Compound  Space group  Case  measured  Method  Remark  Result
trigonal HfTaSnS₆  P3m1  -  -  r2SCAN+D3(BJ)  -  calculated density 5.766 g/cm3; mean nearest-neighbour distance 2.520 Å; unit-cell edge length a 3.550 Å; lattice parameter c 17.69 Å; mean distance between the sulfur site and the 3 closest atoms 2.520 Å
orthorhombic Li₂HgSnS₂Te₂  Fmm2  -  -  DFT (r2SCAN)  -  calculated density 4.920 g/cm3; mean nearest-neighbour distance 2.543 Å; unit-cell edge length a 8.371 Å; lattice parameter b 8.816 Å; mean distance between the lithium site and the 4 closest atoms 2.596 Å
RhCuO3  C2/m  -  -  DFT (r2SCAN)  -  calculated density 6.520 g/cm3; mean nearest-neighbour distance 1.925 Å; unit-cell edge length a 5.233 Å; lattice parameter b 8.811 Å; lattice parameter c 5.252 Å; ∠(a, c) of the conventional cell 115.6 °
monoclinic C₁₀H₈As₃O₆Ta  C2  -  -  r2SCAN+D3(BJ)  -  calculated density 2.792 g/cm3; mean nearest-neighbour distance 1.298 Å; unit-cell edge length a 10.05 Å; lattice parameter b 14.65 Å; lattice parameter c 6.529 Å; ∠(a, c) of the conventional cell 128.8 °
monoclinic Sc₃InGa₂Al₄As₁₀  C2  -  -  hybrid DFT (HSE06)  -  calculated density 4.143 g/cm3; mean nearest-neighbour distance 2.512 Å; unit-cell edge length a 5.782 Å; lattice parameter b 29.89 Å; lattice parameter c 5.781 Å; ∠(a, c) of the conventional cell 90.06 °
Cu3Au-type Pt₃In  -  +1.6% strain applied along the [110] axis  unstrained Pt3In (yixunite, Pm-3m): density 18.33 g/cm³  DFT (r2SCAN)  -  calculated density 17.83 g/cm3; mean nearest-neighbour distance 2.834 Å; shortest Pt–neighbor distance in the first coordination shell 2.834 Å; maximum first-shell bond length around platinum 2.887 Å; ⟨ε_⊥⟩ -0.560 %
Mo2FePt9  P4/mmm  -  -  DFT (r2SCAN)  -  calculated density 18.30 g/cm3; mean nearest-neighbour distance 2.762 Å; unit-cell edge length a 3.922 Å; lattice parameter c 11.82 Å; mean distance between the molybdenum site and the 12 closest atoms 2.780 Å
tetragonal Ta₈GaP₃  P422  -  -  DFT (r2SCAN)  -  calculated density 14.12 g/cm3; mean nearest-neighbour distance 2.562 Å; unit-cell edge length a 6.054 Å; lattice parameter c 5.166 Å; mean distance between the gallium site and the 10 closest atoms 2.638 Å
Sn3Ge2C7  P3m1  -  -  DFT (r2SCAN)  -  calculated density 6.089 g/cm3; mean nearest-neighbour distance 1.865 Å; unit-cell edge length a 3.343 Å; lattice parameter c 16.50 Å; mean distance between the carbon site and the 4 closest atoms 1.990 Å
trigonal Hf₂Sn₃S₂Se₈  P3m1  -  -  r2SCAN+D3(BJ)  -  calculated density 6.188 g/cm3; mean nearest-neighbour distance 2.657 Å; unit-cell edge length a 3.764 Å; mean distance between the hafnium site and the 6 closest atoms 2.642 Å
cubic MnIr₂Sn  Fm3̄m  -  -  DFT (PBEsol)  doubtful  calculated density 15.17 g/cm3
rhombohedral Lu₄Sn₃PbO₁₄  R3̄m  -  -  hybrid DFT (HSE06)  -  calculated density 8.835 g/cm3; mean nearest-neighbour distance 2.102 Å; unit-cell edge length a 7.348 Å; lattice parameter c 17.93 Å; mean distance between the lead site and the 6 closest atoms 2.131 Å
cubic Sc₂Ni₂Se₇  Fd3̄m  -  -  DFT (r2SCAN)  -  calculated density 5.592 g/cm3; mean nearest-neighbour distance 2.465 Å; unit-cell edge length a 12.18 Å; avg. 1NN shell distance (Se site) 2.459 Å
monoclinic ordered Rb₀.₅Na₀.₅AgSe  C2/m  -  -  hybrid DFT (HSE06)  -  calculated density 3.698 g/cm3; mean nearest-neighbour distance 2.754 Å; unit-cell edge length a 10.52 Å; lattice parameter b 6.074 Å; lattice parameter c 6.808 Å; ∠(a, c) of the conventional cell 95.66 °
orthorhombic ordered Nb₂WSi₁.₅Ge₀.₅  Immm  -  -  DFT (r2SCAN)  -  calculated density 9.601 g/cm3; mean nearest-neighbour distance 2.521 Å; unit-cell edge length a 7.094 Å; lattice parameter b 9.343 Å; lattice parameter c 9.354 Å
Fe2Al3Ga  C2  -  -  DFT (r2SCAN)  -  calculated density 5.796 g/cm3; mean nearest-neighbour distance 2.482 Å; unit-cell edge length a 4.581 Å; lattice parameter b 7.728 Å; lattice parameter c 4.815 Å; ∠(a, c) of the conventional cell 118.1 °